Compound, Symmetry, Case, Theory, Result
hexagonal ZnMoN2, No. 194, -, HSE06, "theoretical smallest direct band-gap energy E_g,dir 2.37 eV; theoretical E_gap with SO coupling 0.98 eV"
monoclinic GeTa2O6, No. 9, -, HSE06, "theoretical smallest direct band-gap energy E_g,dir 3.35 eV; theoretical E_gap with SO coupling 3.28 eV"
tetragonal Pt2Ge, No. 139, (103) slab, r²SCAN, γ_surf 1.2 J/m²
triclinic Sr3ZnIn8I32, No. 1, -, optB86b-vdW, magnetic moment per atom 0.0 Bohr magnetons per atom
orthorhombic Te2SO7, No. 31, -, r2SCAN+D4, formation energy per atom -1.3 eV/atom
rhombohedral CaGe(BO3)2, No. 148, -, HSE06, theoretical energy band gap 6.7 eV
monoclinic Lu5Pd4Zr10N20, No. 12, (13-1) slab, r²SCAN, work function Φ 4.1 eV
orthorhombic CeTbSe3, No. 62, -, r²SCAN, atomic volume 26 Å³/atom
rhombohedral BaThS2, No. 166, -, r²SCAN, rigidity modulus 38 GPa; E 98 GPa
monoclinic BaCa4Te5, No. 12, (31-2) slab, r2SCAN+rVV10, γ_surf 0.4 J/m²
AlSi2O5F, P-1, -, HSE06, "theoretical smallest direct band-gap energy E_g,dir 8.28 eV"
tetragonal Rb2HfO2F2, No. 139, -, r²SCAN, atomic volume 17 Å³/atom
trigonal SrGe4O9, No. 150, -, HSE06, static dielectric constant κ 13
monoclinic MgBeAlF7, No. 14, -, HSE06, formation energy per atom -3.6 eV/atom
orthorhombic ZrCuGe, No. 62, -, PBEsol, bulk modulus B_0 150 GPa
hexagonal Th5Be4Ga2Si5, No. 187, -, r²SCAN, formation energy per atom -0.6 eV/atom